DFT results

the intermediate in the aqueous cleavage of the Ge-O bond of GeH2(SiH3)-OH (a cluster model of SiGe) by F⁻, 3 further explicit waters, etchant at 1 mol/L, associative path; at this point: adduct by ωB97M-V/SMD//B3LYP-D4 => Ge-O Wiberg bond order (bond to the leaving group) 0.54, intrinsic atomic orbital charge on the central Ge 0.67 e, intrinsic atomic orbital charge on the leaving O -0.90 e, Ge-F Wiberg bond order (new bond) 0.23
fourth transition state in the aqueous cleavage of the Ge-O bond of GeF3-OSi(OH)3 (a cluster model of a silicate of Ge) by HF2⁻, 3 further explicit waters, etchant at 1 mol/L, associative path; at this point: Ge-O breaks by ωB97M-V/SMD//B3LYP-D4 => Ge-O Wiberg bond order (bond to the leaving group) 0.04, intrinsic atomic orbital charge on the central Ge 1.91 e, intrinsic atomic orbital charge on the leaving O -0.93 e